{"formula": "reaction Pt(CH2CHCH2)2* → Pt(CH2CHCH2)(CH2CHCH)* + H* on Si-terminated PtSi(011) (axes b < a < c) precovered with 3.8 CH3 per nm²", "case": "supercell area of 1.58 nm²", "xc": "optB88-vdW//rev-vdW-DF2", "remark": "the same calculation in rev-vdW-DF2 missed its lab check on clean surfaces' barriers; the barrier may be too high, as the path starts above the reactants' lowest state; the layer rearranges into a higher form than its reference, and a lower one may exist; the barrier may be too low, as DFT didn't follow the whole path", "apparent activation barrier, referenced to the gas-phase reactant [eV]": -0.94, "change in transition-state energy from the clean surface, with both energies relative to the gas [eV]": 1.97}
{"formula": "amorphous indium gallium zinc oxide with an atomic ratio of In:Ga:Zn = 3:2:1", "case": "In atom (bonded to 6 O; 3.60 Å from the defect) at an O vacancy holding one H (charge -1; as H on metal; the missing O was bonded to 2 In and 2 Ga; nearest metals Ga at 1.7 Å, Ga at 1.9 Å, In at 2.9 Å, In at 3.4 Å and In at 3.4 Å)", "xc": "DFT (r2SCAN)", "remark": "not checked against measurements; a learned potential made the glass; it may ionize in a larger cell; metals trap two of the electrons, and in HSE06 such forms are almost never as stable as charge +1; includes a lasting rearrangement of the glass; without the cell's charged background, about 0.2 eV higher per unit of positive charge; with the core hole its sign may differ", "initial-state In 1s core-level binding energy shift relative to the In average in the defect-free film [eV]": 0.52, "initial-state In 1s core-level binding energy shift relative to the same atom in the defect-free structure [eV]": 0.12}
{"formula": "monoclinic ZrO2", "sg": "P21/c", "case": "Cl on O's site next to Sc on Zr's site, charge +2, on the O site with 3 Zr at 2.05 to 2.16 Å, atom: Cl with 2 O at 1.73 to 2.25 Å, 1 Sc at 2.45 Å and 4 Zr at 2.69 to 3.25 Å, part of the defect", "xc": "DFT (r2SCAN)", "Cl Bader charge q (ground state) [e]": 0.04}
{"formula": "amorphous oxide of Ga and Zn in the atomic ratio 5:1", "case": "O atom (bonded to 3 Ga; 2.46 Å from the defect) at an O vacancy holding two H (charge 0; as two H on metals; the missing O was bonded to 3 Ga; nearest metals Ga at 1.7 Å, Ga at 1.9 Å, Ga at 2.3 Å, Ga at 3.3 Å and Ga at 3.4 Å)", "xc": "LAK on r²SCAN geometries", "remark": "such values missed their lab check; a learned potential made the glass", "¹⁷O C_Q [MHz]": 3.27}
{"formula": "the reactant complex of the gas-phase protolysis TaI5 + (CH3)2NNH2 → Ta(CH3N(CH3)NH)I4 + HI", "case": "singlet", "xc": "ωB97X-D3(BJ)", "distance between the H and I atoms that become bonded in the reaction [Å]": 2.83, "bond order (Mayer) of the H–I bond formed on going from reactants to products": 0.00}
{"formula": "AlP (space group F-43m) doped with 7.6×10²⁰ cm⁻³ S occupying 3.12% of the P sublattice", "case": "periodic dopants in charge state q = 0, undoped lattice parameters from r2SCAN, w/o SOC", "xc": "LAK on r²SCAN geometries", "remark": "not checked against measurements", "electron Fermi energy (EF − Ec) with the donors replaced by host atoms and their electrons compensated by jellium [eV]": 0.324}
{"formula": "a-SiO2 (4.1 OH/nm²)", "case": "band of the C-C stretch of CH2 bonded to C and Si (mixed with the C-C stretch of CH3 bonded to C; one mode per cell) at the reacting site after the step O-H* + Si(nPr)Cl3 → O-Si(nPr)Cl2* + HCl, 1.5 nm² surface cell", "xc": "DFT-PBEsol", "remark": "one small patch, and a learned potential made the glass; the product may have lower forms", "average length of the bonds undergoing the stretching vibration [Å]": 1.531}
{"formula": "one V atom on free-standing monolayer 1T-PtSe2 with one Pt vacancy", "xc": "rev-vdW-DF2 on r²SCAN+rVV10 geometries", "remark": "not checked against measurements; the top is a crossing of two electronic states; a trap on the path costs more to leave; from below, a trap on the path costs more to leave; assumes that the spin changes freely; leaving the opening costs more", "permeation barrier through the sheet from the upper side, relative to the adsorption site where the atom lands [eV]": 0.07, "activation energy for passing through the sheet from below, starting from the landing site [eV]": 1.50}
{"formula": "bare (001) surface of the monoclinic polymorph of HfO2", "case": "ordered monolayer of the carboxylic acid C8H8O2 (R-COOH → RCOO* + H*, R = benzyl, H* on a surface anion), areal density 3.79 nm⁻², 2-molecule supercell", "xc": "r²SCAN+rVV10 on rev-vdW-DF2 geometries", "remark": "not checked against measurements; the surface may rebuild to a lower form; includes a rearrangement of the surface", "grafting energy per molecule from the vapour onto the ungrafted surface (favourable when negative) [eV]": -3.14}
{"formula": "RuAl", "sg": "Pm-3m", "case": "Ti-H pair (Ti on Al's site and interstitial H), CsCl type structure, 108-site supercell, 3.47 Å apart, sharing 1 host neighbour, H beside 2 Ru and 2 Al", "xc": "DFT (r2SCAN)", "change in relaxation volume upon pair formation [Å³]": 0.0, "largest displacement among the host lattice atoms [Å]": 0.12, "net Bader charge of titanium [e]": 1.47, "nearest Ti–Ru separation [Å]": 2.59, "offset Δr(Ti) from the lattice site [Å]": 0.02, "net Bader charge of hydrogen [e]": -0.52}
{"formula": "Ge(100)-(2×1), with one OH and one H on each dimer, and every OH on the same side of the row", "case": "etch step (*Ge)2(*GeH)Ge(OH) + HF(g) → (*Ge)2(*GeH)GeF + H2O(g) (HF replacing OH), at the Ge that starts bonded to O at 1.80, Ge at 2.44, Ge at 2.45 and Ge at 2.52 Å, whose 1.80 Å bond breaks, 1.28 nm² cell", "xc": "RPBE//r²SCAN+rVV10", "remark": "not checked against measurements", "adsorption energy ΔE_ads of the unreacted species (more negative = more strongly bound) [eV]": -0.51, "ΣE(isolated products) − ΣE(isolated reactants) [eV]": -0.35, "final-state energy relative to the separated reactants (products still adsorbed) [eV]": -0.47, "desorption energy of the gas-phase product [eV]": 0.12}
{"formula": "cubic lanthanum sesquioxide", "sg": "Ia-3", "case": "W-on-La substitution (WLa), 24d site, 6-fold O coordination, mean distance 2.45 Å", "xc": "hybrid DFT (HSE06)", "nearest-neighbor W-O distance (charge state 0) [Å]": 1.89, "tungsten displacement from the lattice site in the 0 charge state [Å]": 0.83, "nearest-neighbor W-O distance (charge state -1) [Å]": 1.95, "tungsten displacement from the lattice site in the -1 charge state [Å]": 0.93, "nearest-neighbor W-O distance (charge state -2) [Å]": 1.96, "tungsten displacement from the lattice site in the -2 charge state [Å]": 0.94}
{"formula": "W_Cu substitution at the (112)[1-10] STGB in θ-CuAl2", "case": "solute concentration per unit boundary area: 1.21 nm⁻²", "xc": "r²SCAN + Landauer transport", "remark": "this method missed its lab check on pure metals' clean boundaries; may include another fault beside the boundary; a lower structure may exist; may not be converged", "solute contribution to the specific grain boundary resistance [fΩ m²]": 0.325, "RA [fΩ m²]": 0.913, "⟨R⟩, average electron reflection probability [%]": 47.6, "Landauer–Büttiker conductance per unit area [×10¹⁵ S/m²]": 0.5212}
{"formula": "amorphous In-Zn oxide (In:Zn = 1:3)", "case": "Zn atom (neighbours O at 1.92, 1.94 and 2.01 Å; H at 1.70 Å; nearest metal Zn at 2.70 Å; 1.7 Å from the defect) at an O vacancy holding one H (charge +1; as H on metal; the missing O was bonded to 2 In and 2 Zn; nearest metals Zn at 1.9 Å, Zn at 2.2 Å, In at 2.4 Å, In at 2.4 Å and Zn at 3.1 Å)", "xc": "DFT (r2SCAN)", "remark": "not checked against measurements; a learned potential made the glass; without the cell's charged background, about 0.2 eV higher per unit of positive charge; with the core hole its sign may differ", "initial-state Zn 1s core-level binding energy shift relative to the Zn average in the defect-free film [eV]": 0.95, "initial-state Zn 1s core-level binding energy shift relative to the same atom in the defect-free structure [eV]": 0.88}
{"formula": "a-GeO2", "case": "one N2 molecule, most stable site in a single supercell, center 2.89 Å from the nearest unperturbed host atom, shortest guest–host distance d(N–O) = 2.94 Å, static", "xc": "r²SCAN+rVV10", "remark": "a learned potential made the glass", "total Bader charge of the molecule [e]": -0.01, "molecular bond length [Å]": 1.112, "displacement of the most displaced atom of the amorphous host [Å]": 0.10, "ΔE_strain of the amorphous host [eV]": 0.01}
{"formula": "O diffusion along the coincidence interface of Rh(111) with N-terminated WC-type TaN(0001)", "case": "matched at 16:13 surface cells, rotated by 13.9°, TaN strained by 1.5% and 1.5%", "xc": "DFT (r2SCAN)", "remark": "this method missed its lab check; an idealized interface", "energy difference between substitutional O and the most stable state of O there [eV]": 0.00, "ΔE(O_i) relative to the most stable O state there [eV]": 0.92}
{"formula": "gaseous Mo(CO)5(SMe2)⁻", "case": "in loosely held pieces, anion of: pentacarbonyl(dimethyl sulfide)molybdenum", "xc": "ωB97M-V//ωB97X-D3(BJ)", "ground state multiplicity M": 2}
{"formula": "H at an interstitial site of a-InGaSnZnO (In:Ga:Sn:Zn = 2:1:1:2)", "case": "number of atoms: 145, sample index: 3", "xc": "HSE06 (relaxed in HSE06) + transition-state theory with r²SCAN prefactors", "remark": "a learned potential made the glass; the activation energy is too high, to judge by measurements on In-Ga-Zn oxides", "activation energy for defect diffusion (charge +1, 100–400 °C) [eV]": 0.99, "log10 of the diffusion prefactor in cm²/s (charge +1, 100 to 400 °C)": -1.6}
{"formula": "reaction CoCp(CO)2(g) + 2 Al(C2H5)3(g) → CoAl(s) + AlCp(g) + 4 C2H4(g) + 2 C2H6(g) + 2 CO(g) + H2(g)", "xc": "rev-vdW-DF2", "remark": "this method missed its lab check, putting depositions too far uphill", "electronic contribution to the reaction energy [eV]": 3.30, "reaction free energy at 200 °C with each gas at 1 bar [eV]": -1.51, "reaction free energy at 300 °C with each gas at 1 bar [eV]": -2.40, "reaction free energy at 400 °C with each gas at 1 bar [eV]": -3.28}
{"formula": "a-InGaZnO4 (cooling rate 3 K/ps)", "case": "Zn atom (with a share of the trapped electrons; neighbours O at 2.00, 2.05 and 2.08 Å; nearest metal Ga at 2.42 Å; 2.46 Å from the defect) at interstitial H (charge -1; as a hydroxyl; nearest metals Zn at 2.5 Å, In at 2.6 Å, In at 2.7 Å, In at 2.7 Å and In at 2.7 Å)", "xc": "DFT (r2SCAN)", "remark": "a learned potential made the glass; metals trap two of the electrons, and in HSE06 such forms are almost never as stable as charge +1; includes a lasting rearrangement of the glass", "ns(defect) − ns(no defect) within the same atom's sphere": 0.09}
{"formula": "IrO2", "sg": "P42/mnm", "case": "interstitial Cl, another low site, Cl takes a site of O and pushes that atom out, Cl next to 3 Ir and 4 O, host O displaced off the lattice sites, 0.26 Å from the nearest ideal O site", "xc": "r²SCAN+rVV10 on rescaled r²SCAN geometries", "remark": "not checked against measurements", "energy relative to the most stable r2SCAN site (Cl with 3 Ir and 2 O neighbors, host O displaced off the lattice sites) excluding zero-point energy [eV]": 0.06}
{"formula": "BH3(a) → BH2(a) + H(a) on the Ru(0001) surface with a preadsorbed chlorine density of 6.9 atoms/nm²", "case": "supercell area of 1.02 nm²", "xc": "RPBE//rev-vdW-DF2", "remark": "the saddle has no imaginary mode on a rigid slab; the saddle is mainly another motion than the bond's breaking", "intrinsic activation energy of the surface step, from the adsorbed reactant [eV]": 0.13, "reverse activation barrier from the separately adsorbed products [eV]": 0.38, "change in transition-state energy from the clean surface, with both energies relative to the gas [eV]": 1.38}
{"formula": "reaction ScCp2Cl* → Sc(cyclo[CCHCHCHCH])CpCl* + H* on Al/Sc-terminated Al3Sc(111) precovered with 10.3 H per nm²", "case": "supercell area of 2.03 nm²", "xc": "harmonic transition-state theory on RPBE//rev-vdW-DF2", "remark": "any barrier to entering the layer is left out; may be too fast, as any rise to the separated fragments isn't counted", "log10(reaction probability per collision from the gas) at 300 °C, site blocking by the layer ignored": -19.9}
{"formula": "β-trisilicon tetranitride", "sg": "P63/m", "case": "defect pair of a Si antisite on the N site and a Ti-on-Si substitution (SiN–TiSi), 0 charge state, spin-1/2, at the N site with 3 Si neighbors at an average distance of 1.73 Å, near-Cs symmetry", "xc": "r²SCAN on HSE06 geometries", "sum of N atomic spin populations [electrons]": 0.09, "sum of Si atomic spin populations [electrons]": 0.07, "sum of Ti atomic spin populations [electrons]": 0.85}